Simulation summary

We ran DFT-LDA on Sc2GaAlS6 (R3) and found that its formation energy is -1.51 eV atom⁻¹. When AuSn8Sb (C222, no. 21) is calculated with rSCAN (remark: doubtful: it includes the strain energy of another functional's geometry), the formation energy is 0.12 eV atom⁻¹. We ran DFT (PBE) on Sr2Ni4Cu2P5 (I4/mmm, no. 139) and found that its formation energy is -0.62 eV atom⁻¹. When Sn2SeS (Pmc21) is calculated with DFT-LDA (remark: doubtful: it includes the strain energy of another functional's geometry), the formation energy is -0.47 eV atom⁻¹. When rammelsbergite (NiAs2) (Pnnm, no. 58) is calculated with r2SCAN meta-GGA (remark: doubtful: it includes the strain energy of another functional's geometry), the formation energy is -0.29 eV atom⁻¹. We ran DFT (PBEsol) on Cu2ScAlO4 (P-3m1, no. 164) and found that its formation energy is -2.18 eV atom⁻¹. When PtHgIn (P3m1, no. 156) (P3m1 configuration, 33% heteroatomic pairs) is calculated with DFT-LDA (remark: doubtful: it includes the strain energy of another functional's geometry), the formation energy is -0.25 eV atom⁻¹. We ran DFT (PBE) on LiCoSn4 (I4/mcm, no. 140) and found that its formation energy is -0.15 eV atom⁻¹. When ScTaO4 (Cmmm) is calculated with DFT (PBEsol) (remark: doubtful: it includes the strain energy of another functional's geometry), the formation energy is -3.19 eV atom⁻¹. When PbGe (I-4m2, no. 119) is calculated with DFT-LDA (remark: doubtful: it includes the strain energy of another functional's geometry), the formation energy is 0.29 eV atom⁻¹. We ran DFT (PBEsol) on PtPdTe4 (P2/m, no. 10) and found that its formation energy is -0.39 eV atom⁻¹. When Ga2PAs (P3m1) (P3m1 order with 17% unlike pairs) is calculated with r2SCAN meta-GGA, the formation energy is -0.48 eV atom⁻¹. We ran DFT (PBE) on Al4P2AsSb (Pmm2, no. 25) and found that its formation energy is -0.46 eV atom⁻¹. When SnGeGaSb3Se8 (Pm) is calculated with PET-MAD-S 1.6 (machine-learned potential) (remark: doubtful: it includes the strain energy of another functional's geometry), the formation energy is -0.14 eV atom⁻¹. We ran DFT (PBE) on La2Co2GaB2 (C2/c) and found that its formation energy is -0.26 eV atom⁻¹. We ran SCAN on BaCO3 (R32, no. 155) (remark: doubtful: it includes the strain energy of another functional's geometry) and found that its formation energy is -2.41 eV atom⁻¹. Experimentally, BaCO3 (witherite, Pnma) has a formation enthalpy of -2.5144 eV/atom (298 K).